Simulation summary

Crystal	Space group	System	Functional	Result
B2NP	P3m1, no. 156	(11-20) face, d_slab = 7.2 Å	PET-OMat-S (machine-learned potential)	surface energy 0.02 J/m²
NaAu2	I41/amd, no. 141	neutral Au_Na defect, biaxially strained by -0.5% in the (001) plane, cell of 24 atoms	PBE+D4	density of states within about 0.4 eV of the Fermi level 0.264 states/eV per atom
zinc-blende SiGe	F-43m, no. 216	(110) face, 13.8 Å thick hydrogen-passivated film	PBEsol	electron affinity 3.61 eV
Sn4S3Se5	P1, no. 1	In_Sn defect (site 3 of 4), 1 of 8 replaced	PET-MAD-S 1.6+D3(BJ) (machine-learned potential)	substitution energy 0.16 eV